Calculated properties

At the rev-vdW-DF2 level, the band of the symmetric N-C stretch of CH3 bonded to N (one mode per cell) at the reacting site after the step O-H* + SiMe3(NMe2) → O-SiMe2(NMe2)* + CH4 on OH-terminated amorphous SiO2 (4.1 OH nm⁻²) (1.5 nm² cell) (remark: not checked against measurements; one small patch, and a learned potential made the glass; the product may have lower forms) shows a per-cell infrared absorption intensity for light polarized normal to the surface of 1.4 km/mol.
At the DFT-PBEsol level, the band of the antisymmetric Si-N stretch of NH bonded to two Si (mixed with the bend of OH bonded to Si; one mode per cell) at the reacting site after the step O-H* + HfCl4 → O-HfCl3* + HCl on β-Si3N4(0001) with 6.0 OH and 6.0 NH per nm² (1.5 nm² cell) (remark: not checked against measurements; the product may have lower forms; rough, from few k-points) shows a total in-plane IR intensity per cell (both components added) of 330 km/mol.
At the DFT-PBEsol level, the band of the Ge-H stretch of GeH bonded to Ge and two Si (one mode per cell) at the reacting site after the step SiH2* → SiH* + H* (bridging neighbouring atoms of two dimers in one row (Ge and Ge)) on 1 ML Ge/Si(001)-2×1, otherwise clean (2.4 nm² cell) (remark: not checked against measurements; the product may have lower forms; rough, from few k-points) shows a total in-plane IR intensity per cell (both components added) of 12 km/mol.
According to DFT-PBEsol, the band of the skeletal bend at C bonded to Ni, O and Ru (mixed with the skeletal bend at Ni bonded to three C and three Ru; skeletal bend at Ru bonded to C, Ni and 9 Ru; the higher in wavenumber of 2 such; 2 modes per cell) at the reacting site after the step Ni(CO)4 → Ni(CO)3* + CO* on clean Ru(0001) (1.0 nm² cell) (remark: not checked against measurements; the product may have lower forms) has a per-cell infrared absorption intensity for light polarized normal to the surface of 0.1 km/mol.
According to rev-vdW-DF2, the band of the umbrella of SiH3 bonded to O (mixed with the antisymmetric deformation of SiH3 bonded to O; one mode per cell) at the reacting site before the step O-H* + O-SiH3* → (O)2SiH2* + H2 (earlier: SiH3(NiPr2) binds at O-H and loses NiPr2 as HNiPr2) on OH-terminated amorphous InGaZnO4 (6.9 OH nm⁻²) (1.2 nm² cell) (remark: not checked against measurements; one small patch, and a learned potential made the glass) has a per-cell infrared absorption intensity for light polarized normal to the surface of 23 km/mol.
According to DFT-PBEsol, the band of the O-H stretch of hydrogen-bonded OH bonded to two Al (the lower in wavenumber of 2 such; one mode per cell) at the reacting site before the step O-H* + HfCl4 → O-HfCl3* + HCl on OH-terminated amorphous Al2O3 (7.2 OH nm⁻²) (1.1 nm² cell) (remark: not checked against measurements; one small patch, and a learned potential made the glass; other bonds also changed, which the equation doesn't show) has a per-cell infrared absorption intensity for light polarized normal to the surface of 69 km/mol.